tetragonal iridium oxide (space group P4_2/mnm), Mn solute, rich limits set by the pure elements or spontaneous vacancies, ignoring other compounds by optB86b-vdW on r2SCAN geometries (remark: not checked against measurements) → activation energy for interstitial diffusion at equilibrium under Ir-rich conditions, referenced to the most stable site 4.36 eV, activation energy for interstitial diffusion at equilibrium under O-rich conditions, referenced to the most stable site 7.19 eV
amorphous InGaZnO4 of low density (5.53 g/cm³), Zn atom (neighbours O at 1.89 and 1.92 Å; nearest metal Zn at 2.45 Å; 2.24 Å from the defect) with the most spin in its sphere at an O vacancy holding one H (charge 0; as H on metal; the missing O was bonded to 1 In and 2 Zn; nearest metals Zn at 1.5 Å, Zn at 2.2 Å, In at 2.3 Å, Ga at 3.0 Å and Zn at 3.4 Å) by LAK on r2SCAN geometries (remark: not checked against measurements; a learned potential made the glass; it may ionize in a larger cell; the isotropic part lacks core polarization; this form is never the stable one in HSE06) → ⁶⁷Zn isotropic hf coupling 447 MHz, principal ⁶⁷Zn hyperfine coupling constant of smallest magnitude 434 MHz, intermediate-magnitude ⁶⁷Zn A-tensor principal component 438 MHz, ⁶⁷Zn hyperfine tensor eigenvalue of greatest magnitude 468 MHz
Si(110), with one H on each top Si atom, etch step (*Si)Si(OH)3 + H2O(g) → *SiH + Si(OH)4(g) (H2O breaking the last Si-Si back bond; once the site has reacted with 2 H2O), 1.25 nm² cell by r2SCAN+rVV10 (remark: not checked against measurements) → ΔE_ads prior to reaction (< 0 when bound) -0.51 eV
reaction W((CH3)3CN)2(N(CH3)2)2(g) → W(s) + 2 CH3C(CH2)CH3(g) + 2 C2H2(g) + 5 H2(g) + 2 N2(g) by rev-vdW-DF2 (remark: this method missed its lab check, putting depositions too far uphill) → ΔE_elec of reaction 8.86 eV, Gibbs reaction energy at 200 °C, all gases at 1 bar each 0.61 eV, Gibbs reaction energy at 300 °C, all gases at 1 bar each -0.80 eV, Gibbs reaction energy at 400 °C, all gases at 1 bar each -2.22 eV
Ga_i in amorphous Ti42Si8N50, relaxed from the largest voids, mean over sites by PBEsol on r2SCAN geometries (remark: the same calculation in r2SCAN missed its lab check; a learned potential made the glass; the glass settled further at some sites; other atoms move most in some hops; single hops understate the barrier to diffusion) → migration barrier of the lowest-energy single hop, relative to its starting site 1.83 eV, transition-state solution energy for the easiest hop, relative to bulk gallium 1.93 eV
Br-adsorbed Rh(100) (θ = 3.5 Br/nm², initially adsorbate-free surface), 1.15 nm² cell by rev-vdW-DF2//r2SCAN+rVV10 (remark: r2SCAN+rVV10 missed its lab check on level shifts) → φ 4.76 eV, modification-induced work function change, ΔΦ -0.62 eV
wurtzite aluminum nitride (space group P6_3mc), substitutional ruthenium on the aluminum site, charge -1, spin 1, about C3v symmetry, nucleus: Al with 4 N at 1.88 to 1.90 Å, 5.41 Å from the atom with the most spin, mean of 3 alike by hybrid DFT (HSE06) (remark: the ground state is unsure; the isotropic part lacks core polarization) → smallest-magnitude principal component of A(²⁷Al) 0.78 MHz, intermediate-magnitude principal component of A(²⁷Al) 0.78 MHz, largest-magnitude principal component of A(²⁷Al) 1.24 MHz
hydroxylated bixbyite In2O3(111) with 3.4×10¹⁴ cm⁻² bridging OH groups, reaction O-H* + In(EtCp) → O-In* + EtCpH (first ligand exchange), 1.78 nm² cell by RPBE//r2SCAN+rVV10 (remark: not checked against measurements; a bond of the adsorbed molecule has already changed) → adsorption energy of the reactant before it reacts (negative values mean binding) -0.52 eV
ZrF3 adsorbate on the Si-terminated (021) surface of ZrSi2 (axis setting c < a < b) by detailed balance with unit sticking on optB88-vdW//rev-vdW-DF2 (remark: the same calculation in rev-vdW-DF2 missed its lab check on binding energies) → log10 of the thermal desorption rate constant k_des in s⁻¹ at 200 °C -13.4, log10 of the thermal desorption rate constant k_des in s⁻¹ at 300 °C -8.0, log10 of the thermal desorption rate constant k_des in s⁻¹ at 400 °C -4.2
tetragonal ruthenium dioxide (space group P4_2/mnm), interstitial boron, most stable site, B next to 4 O, B taken from B2H6 with release of H2 by RPBE on rescaled r2SCAN geometries (remark: not checked against measurements; run without spin, though r2SCAN would give the crystal moments) → dissolution energy neglecting zero-point vibrations -1.54 eV, solution energy E_sol with r²SCAN ZPE -1.82 eV
alpha-alumina, substitutional lithium on the aluminum site, net spin 2 μB at charge +2 and 1 μB at charge +1 by DD-r2SCAN (remark: such barriers missed their lab check, and real ones can be far lower) → classical hole-capture energy barrier from the crossing of the configuration-coordinate curves, initial charge +1 0.01 eV, Marcus barrier height for hole trapping at the defect with charge +1 0.02 eV
gas-phase reaction TaCl5(NCMe) → TaCl5 + MeCN, NCMe: acetonitrile by a collision-limit estimate on r2SCAN-D4//PBE0-D3(BJ) (remark: not checked against measurements) → log10(k∞,max/s⁻¹) at 200 °C 8.9, log10(k∞,max/s⁻¹) at 300 °C 10.4, log10(k∞,max/s⁻¹) at 400 °C 11.4
diamond (carbon), substitutional germanium next to interstitial carbon, in its lowest form at each charge by hybrid DFT (HSE06) (remark: the spin is unsure) → defect relaxation volume for q = 0 21.1 Å³, min. slope of formation energy vs. (001) biaxial tensile strain across orientational variants of the defect, charge 0 -1281 meV/%, upper bound over defect orientations of the formation energy change per unit tensile biaxial strain in the (001) plane, defect charge 0 -708 meV/%, rate of change of the formation energy with uniaxial-stress tensile strain along [110], q = 0, lowest value over orientations -683 meV/%, strain derivative of the defect formation energy for uniaxial stress along [110] (tensile strain positive), charge state 0, maximum over defect orientations -329 meV/%
clean Ir(111), ordered monolayer of the phosphonic acid C6H6F9O3P (R-PO(OH)2 → RPO3H* + ½ H2, R = 1H,1H,2H,2H-perfluorohexyl), 3.14 molecules per nm², 2 per cell by rev-vdW-DF2 (remark: not checked against measurements; a thicker slab probably binds a little more strongly) → energy change per molecule on reaction of the gas with the uncoated surface (negative if energy is released) -1.68 eV, SAM formation energy per area vs the unfunctionalized surface and gas-phase precursor (favorable when negative) -5.3 eV/nm²
an extra Ir atom in amorphous Zr2Al2O7, charge +3, Fermi level at mid-gap, mean over cells' lowest sites by HSE06 on r2SCAN geometries (remark: not checked against measurements; a learned potential made the glass) → solution energy referenced to the isolated Ir atom -3.07 eV
Na2Si2O5 in non-crystalline form, one Ar atom, at one cell's lowest site, centred 2.35 Å from the nearest atom of the undisturbed glass, closest contact Ar to Na 2.73 Å, at rest by r2SCAN+rVV10 (remark: a learned potential made the glass) → highest harmonic eigenfrequency of the guest with the glass immobilised 160 1/cm, rigid-host harmonic frequency ω of guest mode 2 (in descending order of frequency) 130 1/cm, ω_harm of the guest (3rd highest mode, fixed host) 90 1/cm